Calculated properties

ruthenium metal [Fm-3m, #225], Ti replacing Ru at the coherent twin interface with (111) twin plane / DFT-r2SCAN (remark: not checked against measurements) / E_seg at the site nearest the fault plane, negative for binding 0.005 eV / segregation energy at the lowest-energy site near the fault (negative = bound) -0.078 eV
the gas-phase ligand exchange SnCl2 + Si2H6 → SnHCl + SiH3SiH2Cl / CCSD(T)//ωB97X-D3(BJ) (remark: not checked against measurements; its basis overbinds saddles with such heavy atoms, so the barrier is probably too low) / 298 K activation enthalpy for the singlet channel measured from the separated-reactant asymptote 75.5 kJ/mol
MoCp adsorbed on Si-terminated hexagonal MoSi2(10-11) / rev-vdW-DF2 / net QTAIM charge on the adsorbate 0.30 e / Δφ on adsorption at 1.07 nm² per adsorbate -0.73 eV / largest harmonic frequency of the adsorbed species 3157 1/cm
Si–C bond cleavage in the SiC or SiCO cluster model Si(CH2SiH3)2F-CH2SiH3 by HF in aqueous solution, 3 further explicit waters, etchant at 1 mol/L, associative path / ωB97M-V/SMD//B3LYP-D4 (remark: this method missed its lab check; the change with temperature is unreliable) / Δ‡G at 80 °C (greatest increase from the reactants or any preceding local minimum) 174.4 kJ/mol / log₁₀(k_TST/s⁻¹) per bond (80 °C, [etchant] = 1 M) -12.9
amorphous indium gallium zinc oxide with an atomic ratio of In:Ga:Zn = 4:1:1, In atom (bonded to 5 O; to 6 O without the defect; 2.65 Å from the defect) at an O vacancy holding one H (charge +1; as H on metal; the missing O was bonded to 3 In and 1 Ga; nearest metals In at 2.1 Å, Ga at 2.2 Å, In at 2.3 Å, In at 2.7 Å and Zn at 3.0 Å) / LAK on r²SCAN geometries (remark: such values missed their lab check, which had only other elements; a learned potential made the glass) / ¹¹⁵In C_Q -232 MHz
wurtzite GaN co-doped with Mg (16.7% of cation sites) and Zr (16.7% of cation sites), (0001) film at +2% biaxial strain, one quasi-random Ga32Mg8Zr8N48 cell, single domain / r²SCAN+rVV10 (remark: not checked against measurements) / elastic modulus C11 262 GPa / elastic modulus C12 115 GPa / elastic modulus C13 105 GPa / elastic modulus C33 206 GPa / elastic modulus C44 85 GPa
TiN(111)/o-Hf0.5Zr0.5O2/TiN(111) capacitor with 5.6 excess O atoms/nm², O atom (bonded to 2 Ti at 2.02 to 2.19 Å and 2 Zr at 2.14 to 2.23 Å; 1.6 Å into the orthorhombic Hf0.5Zr0.5O2 from the electrode's outer plane that the polarization points away from) in a stack / r²SCAN ΔSCF (remark: atoms' shifts narrowly missed their lab check; one small model of the interface; the oxide has a head-to-head domain wall; the oxide's binding energies are probably too high) / O 1s binding energy relative to the Fermi level, calibrated to one measured line 530.63 eV
gaseous Fe(NO), name: nitrosyliron / ωB97M-V//ωB97X-D3(BJ) (remark: not checked against measurements; spin-contaminated) / vertical detachment energy (VDE) of the anion 1.45 eV
zinc-blende GeSi, Li interstitial (Li_i) / DFT-r2SCAN / Bader charge of the Li atom in charge state +1 0.86 e
interstitial H in amorphous In-Ga-Zn-O with an In:Ga:Zn atomic ratio of 1:3:2, mean over samples / DFT-r2SCAN (remark: a learned potential made the glass; the activation energy is too high, to judge by measurements) / minimax barrier for long-range diffusion starting at the lowest-energy site, charge state +1 1.36 eV
interstitial Mo in Si-rich a-SiN:H (13 at.% H), charge 0, mean over cells / HSE06 on r²SCAN geometries (remark: not checked against measurements; the glass is a bond-switching model; a lower path may be missing) / activation barrier for moving 10 Å from the ground-state site 4.13 eV
F_O point defect in a-Al2O3 sandwiched by Pt(111) contacts, 2.5 Å from the electrode's outer plane at interface 1, at a site bonded to 2 Al + 1 Pt, 9.9×10¹³ per cm² / DFT-PBEsol (remark: one site in one model; only its sign was checked against measurements) / shift in electron barrier height (positive if the EWF increases) -0.13 eV